D024 HfPd3 (P63/mmc) was studied in r2SCAN meta-GGA, where its percent a-axis strain at 1% volumetric strain equals 0.33 and its percent change in lattice parameter c per 1% change in volume equals 0.33.

Within r2SCAN meta-GGA, tetragonal Ta4NiP (P4/mcc, No. 124) is found to have a percent a-axis strain at 1% volumetric strain of 0.33 and a percent change in lattice parameter c per 1% change in volume of 0.35.